DFT results

first transition state in the aqueous cleavage of the Zr-N bond of ZrF3-NH2 (a cluster model of the oxidised surface of a nitride of Zr) by H2O2 (keeping its O-O bond), 3 further explicit waters, etchant at 1 mol/L, a path on which the metal first binds the new group; at this point: Zr-O forms; ωB97M-V/SMD//B3LYP-D4; Zr-N Wiberg bond order (bond to the leaving group) 0.33; intrinsic atomic orbital charge on the central Zr 1.84 e; intrinsic atomic orbital charge on the leaving N -0.80 e; Zr-O Wiberg bond order (forming bond) 0.09